First-principles data

Within harmonic transition-state theory on optB88-vdW//rev-vdW-DF2, the reaction Mo(cyclo[CCHCHCHCHCH])(C6H6)* → Mo(C6H6)* + cyclo[CCHCHCHCHCH]* on Mo/N-terminated β-Mo2N(001) (remark: the same calculation in rev-vdW-DF2 missed its lab check on barriers; a much lower path may exist) is found to have a log10 of the forward rate constant in s⁻¹ at 200 °C of -6.2, a log10 of the forward rate constant in s⁻¹ at 300 °C of -2.9, a log10 of the forward rate constant in s⁻¹ at 400 °C of -0.5 and a log10 of the reverse rate constant in s⁻¹ at 300 °C, per site at unit coverages of 2.6.

Within RPBE//r²SCAN+rVV10, the reaction In* + 3 F* + 3 Hhfac(g) → In vacancy + In(hfac)3(g) + 3 HF(g) at a top In atom (originally bonded to 6 F) on InF3 (01-12) (1.17 nm² surface cell) (remark: r2SCAN+rVV10 missed its lab check on which materials etch) is found to have an overall energy of reaction per atom etched of 2.46 eV.

Within DFT-LDA, Pca2_1 ZrO2:(Y,Sc) with 3.12% Y and 3.12% Sc on the cation sublattice and 1.56% charge-compensating V_O on the O sublattice (zero stress, single Zr30YScO63 SQS, single domain, axis 1 ∥ long axis, axis 3 ∥ P (fluorite reference)) (remark: not checked against measurements) is found to have an elastic constant C44 of 80 GPa, an elastic constant C55 of 84 GPa and an elastic constant C66 of 117 GPa.

Within r2SCAN meta-GGA, a Zn atom (bonded to 4 O at 1.93 to 2.01 Å) in InGaZnO4 with an amorphous structure (pristine, quenched model 5) (remark: such values missed their lab check; a learned potential made the glass) is found to have a ⁶⁷Zn NQCC (C_Q) of -8.3 MHz and an EFG asymmetry parameter η of 0.17.

Within GGA-PBEsol, aluminum atoms randomly occupying titanium lattice sites in titanium trialuminide in I4/mmm (6.2 point defects per 100 sites of the D0₂₂ lattice, corresponding to 25% of the titanium sites) is found to have an atomic RMSD from ideal lattice sites of 0.07 angstrom and a largest principal strain against the perfect crystal at equal volume (in any cell, uncertain by up to 2 points) of 2.7 %.

the gas-phase dissociative ionization e⁻ + MoEtCl → MoEt⁺ (rearranged) + Cl + 2 e⁻ was studied in CCSD(T)//ωB97X-D3(BJ) (remark: not checked against measurements), where its Eth (thermochemical, 0 K) equals 11.08 eV.

Within ωB97M-V//ωB97X-D3(BJ), gaseous YBr⁻ (anion of: yttrium monobromide) is found to have a multiplicity of the most stable spin state of 2.

Within DFT-LDA, monoclinic P21/c ZrO2 doped with 6.25% Ti on the cation sites (+2% biaxial strain relative to the polar phase's (001) plane, lowest-energy orientation for this phase, one Zr30Ti2O64 SQS cell) (remark: not checked against measurements) is found to have a ⟨ε^S⟩, static relative permittivity of 20.3, an out-of-plane static dielectric constant at constant strain, long and twofold axes lying in the film plane of 23.5, a ⟨ε∞⟩ of 5.39, an ε_min^S (static, smallest principal value) of 16.8, an intermediate principal low-frequency dielectric constant at constant strain, ionic plus electronic of 20.6 and a highest principal static k value at fixed strain of 23.5.

An In atom (bonded to 6 O at 2.04 to 2.50 Å) in non-crystalline In–Ga–Zn oxide with [In]:[Ga]:[Zn] = 2:2:1 (pristine, quenched model 8) was studied in HSE06 on r²SCAN geometries (remark: such values missed their lab check, which had only other elements; a learned potential made the glass), where its ¹¹⁵In quadrupolar coupling constant C_Q equals -310 MHz.

Within r²SCAN+rVV10, 1-hexene adsorbed on pristine W(110) (1.13 nm² supercell) is found to have a Δμ per cell on adsorption (positive for positive end outward) of 0.52 e Å, a ΔΦ_ads of -0.84 eV, a ZPVE contribution to the adsorption energy of -0.10 eV and a harmonic entropy change of adsorption, ΔS_ads(250 °C, 1 bar) of -211 J/(mol K).

Within ωB97M-V/SMD//B3LYP-D4, the aqueous cleavage of the Si-H bond of SiH(SiH3)2-H (a cluster model of silicon) by HF with acetic acid (extra explicit H2O: 3, etchant: 1 mol/L, preassociated, mechanism: associative) (remark: this method missed its lab check; in ωB97M-V/SMD it lies below a neighboring minimum, so is no barrier from that side) is found to have a free energy of activation from the separated reactants to the first transition state at 25 °C (Si–F bond formation with 3 hydrogen transfers) of 81.0 kJ mol⁻¹ and a relative Gibbs free energy of transition state 2 at 25 °C (Si–H bond cleavage plus 2 H transfers, separated reactants = 0) of 80.7 kJ mol⁻¹.

the oxidative addition reaction Ru(C6H6) + CH3CH2I → Ru(C2H5)(C6H6)I in the gas phase was studied in r²SCAN-D4 on a saddle from the learned potential OrbMol-v2 (remark: not checked against measurements; DFT didn't confirm this saddle; backside and radical paths weren't searched), where its electronic energy change from the separated reactants to the transition structure on the singlet potential energy surface equals -57.1 kJ mol⁻¹ and its transition-state electronic energy relative to the separated reactants (triplet path) equals -80.8 kJ/mol.

A missing C atom next to H in an interstitial position (v_C–H_i) in 4H-carborundum (4H host, defect of charge -1 at the C site having 4 Si atoms 1.89 Å away) was studied in r2SCAN meta-GGA (remark: the vacancy's electrons may be shared out unevenly), where its net Bader charge of one silicon atom located 1.7 Å from the center of the defect, for the lower-valued of 2 kinds of site there equals 2.12 e, its Si QTAIM charge (single atom, 1.7 Å from the defect centre, higher-valued of 2 site types there) equals 2.22 e, its average net Bader charge of 2 silicon atoms at a distance of 2.0 Å from the defect centre equals 1.91 e, its average net Bader charge of 4 carbon atoms at a distance of 2.8 Å from the defect centre equals -2.73 e, its average net Bader charge of 2 carbon atoms at a distance of 3.0 Å from the defect centre equals -2.63 e and its Bader charge on a single C atom at 3.2 Å from the defect centre equals -2.75 e.

An O atom (bonded to 1 Ga and 2 Zn; 2.68 Å from the defect) at an O vacancy holding one H (charge -1; as H on metal; the missing O was bonded to 1 In, 1 Ga and 2 Zn; nearest metals Zn at 2.0 Å, Ga at 2.0 Å, In at 2.1 Å, Zn at 2.3 Å and Zn at 3.4 Å) in non-crystalline In–Ga–Zn oxide with [In]:[Ga]:[Zn] = 1:1:2 was studied in HSE06 on r²SCAN geometries (remark: such values missed their lab check; a learned potential made the glass; it may ionize in a larger cell; metals trap two of the electrons, and in HSE06 such forms are almost never as stable as charge +1), where its nuclear quadrupole coupling constant C_Q of ¹⁷O equals 4.00 MHz.

An O atom (bonded to 1 In and 3 Zn; 3.28 Å from the defect) at an O vacancy holding one H (charge -1; as H on metal; the missing O was bonded to 1 In, 1 Ga and 1 Zn; nearest metals In at 2.0 Å, Zn at 2.1 Å, Ga at 2.6 Å, Ga at 3.2 Å and Zn at 3.5 Å) in non-crystalline In–Ga–Zn oxide with [In]:[Ga]:[Zn] = 1:2:1 was studied in r2SCAN meta-GGA (remark: not checked against measurements; a learned potential made the glass; metals trap two of the electrons, and in HSE06 such forms are almost never as stable as charge +1; includes a lasting rearrangement of the glass; without the cell's charged background, about 0.2 eV higher per unit of positive charge; with the core hole its sign may differ), where its initial-state ΔBE(O 1s) vs. the O mean in the defect-free film equals 0.07 eV and its ΔEB(O 1s, initial state) with respect to the same site in the defect-free cell equals -0.01 eV.

an antiparallel bilayer of WS2 on MoS2 with its upper layer shifted 1/6 of the cell's long diagonal from AbA AcA stacking (sites lettered from the bottom, anions in capitals, strained to a common lattice, AbA BaB is at 1/3) was studied in r²SCAN+rVV10 (remark: not checked against measurements), where its total energy referenced to the AbA BaB-stacked structure equals 42.78 meV per unit cell, its vertical distance between the nearest atomic planes of adjacent layers equals 3.451 angstrom and its electrostatic potential of the top vacuum region relative to the bottom one equals 20.1 mV.